Calculated properties

GGA-PBE run on LiHNb2O6 in R3 finished: reciprocal of the direction-averaged inverse hole effective mass = 1.748 m₀